DFT results

Calculations on cobalt disilicide (Fm-3m, cubic) (fluorite structure, [111] tension at a constant hydrostatic pressure of 8 GPa, other stress components relaxed, stress and strain relative to the hydrostatic state) with r2SCAN (remark: the structure may change to another form before the highest stress) yield a lateral strain ε_lat parallel to [1-10] at 10% axial extension of -3.1 %, a lateral strain ε_lat parallel to [1-10] at 12.5% axial extension of -3.7 %, a lateral strain ε_lat parallel to [1-10] at 15% axial extension of -4.2 %, a lateral strain ε_lat parallel to [1-10] at 17.5% axial extension of -4.6 %, a lateral strain ε_lat parallel to [1-10] at 20% axial extension of -5.0 % and a lateral strain ε_lat parallel to [1-10] at 22.5% axial extension of -5.5 %.
With LAK on r2SCAN geometries, we obtain for an O atom (bonded to 3 Ga at 1.82 to 2.01 Å) (the lower in coupling of 2 such) in amorphous Ga2O3 (defect-free, quenched sample 4) (remark: such values missed their lab check; a learned potential made the glass) a ¹⁷O quadrupolar coupling constant C_Q of 5.36 MHz.
With r2SCAN+rVV10, we obtain for polar orthorhombic (Pca21) ZrO2 with Sc on 6.25% of the cation sites and compensating vacancies on 1.56% of the O sites ((111) film at +2% biaxial strain, one quasi-random Zr30Sc2O63 cell, uniform polarization reversal through the tetragonal structure) (remark: this method missed its lab check; real films switch at far lower fields) a forward-switching intrinsic Ec, from the steepest gradient of the energy–polarization path of 5.6 MV/cm and an intrinsic coercive field from the maximum slope of the switching path, backward of 5.8 MV/cm.
Calculations on bis(acetylacetonato)dicarbonylruthenium adsorbed on Cu2O(100) with 5.6 bridging OH per nm² (a model of copper's native oxide) (1.43 nm² cell, gas at 10 Pa) with transition-state theory on HSE06-D3(BJ)//r2SCAN+rVV10 (remark: not checked against measurements) yield a log10 of the fractional coverage of physisorbed or chemisorbed intact molecules in equilibrium with the gas at 250 °C, not counting reactions of -4.5.
With r2SCAN, we obtain for silicon (Fd-3m, cubic) (uniaxial strain εzz, z ⊥ (110), εxx = εyy = εxy = 0) a deformation energy ΔE at 1.2% strain in tension of 1.8 meV atom⁻¹, a deformation energy ΔE at 3% strain in tension of 10.7 meV atom⁻¹, a deformation energy ΔE at 6% strain in tension of 40.6 meV atom⁻¹, a deformation energy ΔE at 9% strain in tension of 86.7 meV atom⁻¹, a deformation energy ΔE at 12% strain in tension of 145.9 meV atom⁻¹ and a deformation energy ΔE at 15% strain in tension of 215.5 meV atom⁻¹.
Calculations on the reaction Ni* + Ga(CH3)3(g) → [1 Ga in Ni's place, with 1 CH3 adsorbed]* + Ni(CH3)2(g) at a top Ni atom (originally bonded to 5 O) on NiO (100) surface, no adsorbates (surface unit cell of 1.38 nm²) with HSE06-D3(BJ)//r2SCAN+rVV10 (remark: not checked against measurements; another spin state is close in energy) yield a conversion energy ΔE_conv of 1.46 eV.
With LC-ωPBE-D3(BJ)/SMD//B3LYP-D4, we obtain for the aqueous oxidation of the Si-Ge bond of SiH2(GeH3)-GeH3 (a cluster model of SiGe) by H2O2 with HF (3 further explicit waters, etchant at 1 mol/L, its parts already together, one-step oxidation) (remark: this method missed its lab check) a ΔGRC relative to isolated reactants (T = 25 °C) of 23.0 kJ mol⁻¹, a Gibbs energy of the transition state relative to the separated reactants (Si-O forms, Ge-O forms, Si-Ge breaks, O-O breaks and 4 H transfers, 25 °C) of 153.3 kJ/mol and a G(product complex) − G(separated reactants) at 25 °C of -401.5 kJ mol⁻¹.
With LAK on r2SCAN geometries, we obtain for a Ga atom (bonded to 4 O; 3.96 Å from the defect) at an O vacancy holding one H (charge +1; as H on metal; the missing O was bonded to 4 Zn; nearest metals Zn at 1.8 Å, Zn at 2.0 Å, Zn at 2.5 Å, Zn at 3.0 Å and Ga at 3.0 Å) in amorphous gallium-zinc oxide (1:2 Ga:Zn) (remark: such values missed their lab check; a learned potential made the glass) a ⁷¹Ga QCC (C_Q) of 25.6 MHz.
Calculations on the reaction MoOCl4 → MoOCl3* + Cl* at a full inhibitor layer of bis(dimethylamino)dimethylsilane (bound by SiMe2(NMe2)2 → SiC6H17N2* + ½ H2; 2.0 per nm²), less one molecule per cell, on clean molybdenum (110) surface (1.54 nm² surface unit cell) with rev-vdW-DF2//r2SCAN+rVV10 (remark: not checked against measurements; other bonds change too) yield an adsorbed-product state energy with respect to the isolated reactants of -6.85 eV.
Calculations on the reaction Cu(dmap)* + H* → Cu* + Hdmap* on Cu(111) (Hdmap: 1-dimethylamino-2-propanol, dmap: 1-dimethylamino-2-propoxide) with harmonic transition-state theory on rev-vdW-DF2 (remark: this method missed its lab check on barriers; the saddle is only one stage's, and another may be higher; DFT didn't follow the whole path) yield a common logarithm of the rate constant of the forward reaction in s⁻¹ per site, at 200 °C and unit coverages of 5.2, a common logarithm of the rate constant of the forward reaction in s⁻¹ per site, at 300 °C and unit coverages of 6.7, a common logarithm of the rate constant of the forward reaction in s⁻¹ per site, at 400 °C and unit coverages of 7.7 and a base-10 logarithm of the per-site reverse rate constant in s⁻¹ at 300 °C and unit coverages of 11.4.
Calculations on the reaction C2* → 2 C* on Co/Si-terminated CoSi(100) precovered with 15.4 Si per nm² (1.17 nm² surface supercell) with harmonic transition-state theory on RPBE//rev-vdW-DF2 (remark: the surface itself rearranges; the layer rearranges into a higher form than its reference, and a lower one may exist) yield a log10 of the forward rate coefficient in s⁻¹ at 200 °C of 2.0, a log10 of the forward rate coefficient in s⁻¹ at 300 °C of 3.9, a log10 of the forward rate coefficient in s⁻¹ at 400 °C of 5.3 and a base-10 logarithm of the per-site reverse rate constant in s⁻¹ at 300 °C and unit coverages of -1.4.
Calculations on the gas-phase reaction Hdmap → CH3NCH2CH(CH3)OH + CH3 (Hdmap: 1-dimethylamino-2-propanol) with PBE0-D3(BJ) (remark: not checked against measurements) yield a reaction enthalpy ΔrH at T = 298 K of 313.1 kJ mol⁻¹ and a reaction entropy at 298 K and 1 bar of 183 J/(mol K).
Calculations on Ni2In3 (P-3m1, trigonal) (monocrystalline with (11-20) top facet, current flow in the plane of that facet and normal to [0001], zero surface specularity) with r2SCAN + a Boltzmann size-effect model (remark: not checked against measurements; its bulk resistivity comes from a calculation that missed its lab check) yield a square-wire resistivity at 295 K and 5 nm linewidth of 28.4 micro-ohm cm, a square-wire resistivity at 295 K and 10 nm linewidth of 17.4 micro-ohm cm and a square-wire resistivity at 295 K and 20 nm linewidth of 11.8 micro-ohm cm.
Calculations on the aqueous conversion of [NbO(H3SiO4)(OH)3(H2O)]⁻ (distorted octahedral, singlet, ligand bound by 1 O, protonated at O ×3) to [NbO(H2SiO4)(OH)2(H2O)]⁻ (octahedral, singlet, ligand bound by 2 O, protonated at O ×2) (balanced by liquid water; ligand, in any protonation state: silicate) with ωB97M-V/SMD//B3LYP-D4 with no outer waters (remark: not checked against measurements) yield a ΔG° at 25 °C of 12.2 kJ mol⁻¹.
With ωB97M-V/C-PCM//B3LYP-D4, we obtain for the aqueous oxidation of the Ge-Ge bond of GeH3-GeH3 (a cluster model of germanium) by peracetic acid (microsolvated by 3 additional waters, 1 mol/L etchant, concerted oxidation) (remark: this method missed its lab check) a ΔGRC relative to isolated reactants (T = 25 °C) of 38.0 kJ mol⁻¹ and a G(product complex) − G(separated reactants) at 25 °C of -319.7 kJ mol⁻¹.
With r2SCAN, we obtain for orthorhombic Pca2₁ HfO2 with Si on 6.25% of cation sites, the dopants ordered in consecutive neighbouring cation planes perpendicular to the polar phase's b axis (stress-free Hf30Si2O64 supercell, uniform polarization switching through the Pbcm phase, oxygen passing through the cation planes) (remark: the same calculation in r2SCAN+rVV10 missed its lab check; real films switch at far lower fields) a forward-switching intrinsic Ec, from the steepest gradient of the energy–polarization path of 50.0 MV/cm and an intrinsic coercive field from the maximum slope of the switching path, backward of 19.5 MV/cm.
Calculations on the aqueous cleavage of the Si-N bond of Si(OH)2-NH in the ring Si(OH)2NH(SiH2NH) (a cluster model of silicon nitride) by OH⁻ (3 further explicit waters, etchant at 1 mol/L, associative path) with PBE0-D3(BJ)/SMD//B3LYP-D4 (remark: this method missed its lab check) yield a ΔGRC relative to isolated reactants (T = 25 °C) of -4.4 kJ mol⁻¹, a relative Gibbs energy of TS1 (Si-O formation, 25 °C, separated reactants taken as zero) of 42.4 kJ mol⁻¹, a G(adduct intermediate) − G(separated reactants) at 25 °C of -1.7 kJ mol⁻¹ and a G(product complex) − G(separated reactants) at 25 °C of -104.8 kJ mol⁻¹.
With HSE06 on r2SCAN geometries, we obtain for an O atom (neighbours Ga at 1.90 Å (which has 4 O), Ga at 1.91 Å (3 O), Zn at 2.04 Å (4 O), Zn at 2.30 Å (5 O); 2.41 Å from the defect) at an O vacancy (charge +1; the missing O was bonded to 2 Ga and 1 Zn; nearest metals Ga at 1.6 Å, Zn at 2.6 Å, Ga at 2.7 Å, Ga at 3.1 Å and Zn at 3.2 Å) in amorphous gallium-zinc oxide (1:1 Ga:Zn) (remark: a learned potential made the glass; this form is never the stable one in HSE06) a s-orbital spin population in the atom's PAW sphere of 0.011 electrons and a p-orbital spin population in the atom's PAW sphere of 0.049 electrons.
Calculations on the band of the symmetric Mo-O stretch of O bonded to Mo (one mode per cell) at the reacting site after the step Ge-H* + MoO2Cl2 → Ge-MoO2Cl* + HCl on hydrogen-terminated germanium (100)-(2×1) with one hydrogen atom at each end of every dimer (1.3 nm² supercell) with r2SCAN+rVV10 (remark: not checked against measurements; this method's intensities are noisy on Si and Ge, and weak ones by twofold or more; the product may have lower forms) yield an integrated IR absorption intensity per cell, polarised along the surface normal of 61 km/mol.
With r2SCAN+rVV10, we obtain for wurtzite AlN with Zn on 8.33% of the cation sites and Si on 8.33% of the cation sites ((0001) film at -2% biaxial strain, one quasi-random Al40Zn4Si4N48 cell) a mass density ρ of 3.647 g/cc, an effective frequency of polar phonons polarised perpendicular to c of 690 1/cm and an effective frequency of polar phonons polarized along c of 636 1/cm.
With transition-state theory on optB88-vdW//r2SCAN+rVV10, we obtain for bis(cyclopentadienyl)dimethylhafnium adsorbed on a full inhibitor layer of aniline (bound by aniline + OH* → C6H6N* + H2O; 4.2 per nm²), less one molecule per cell, on OH-terminated amorphous HfO2 (6.7 OH nm⁻²) (1.19 nm² surface unit cell) (remark: not checked against measurements; one patch of a glass that a learned potential made; with estimated vibrations) an Arrhenius activation energy of molecular desorption at 250 °C of 0.85 eV, a log10(k_des/s⁻¹) for molecular desorption at 150 °C of 7.6, a log10(k_des/s⁻¹) for molecular desorption at 250 °C of 9.6 and a log10(k_des/s⁻¹) for molecular desorption at 350 °C of 10.9.
Calculations on Ti on Si's site next to a vacancy of N in β-Si3N4 (P63/m) (charge -2, spin 1/2, on the N site with 3 Si at a mean 1.74 Å, about Cs symmetry, nucleus: Si with 4 N at 1.68 to 1.75 Å, 3.29 Å from the atom with the most spin) with DD-PBE0 on HSE06 geometries yield a Voronoi spin population of the atom of 0.005 electrons.
With LDA, we obtain for monoclinic Hf0.5Zr0.5O2, space group P21/c, doped with scandium (6.25% of cation sites) and containing 1.56% compensating oxygen vacancies (epitaxial constraint: polar phase (001), biaxial strain 0%, orientation of lowest energy for this phase, 1 SQS, Hf15Zr15Sc2O63) (remark: not checked against measurements) a film energy relative to the polar orthorhombic phase (Pca2_1) film of -37.7 meV per formula unit.
Calculations on the gas-phase reaction Ta(nPr)Cl4 → TaHCl4 + propene with r2SCAN-D4//PBE0-D3(BJ) (remark: not checked against measurements; the saddle lies below the separated products) yield a one-step activation enthalpy at 298 K of 90.1 kJ mol⁻¹.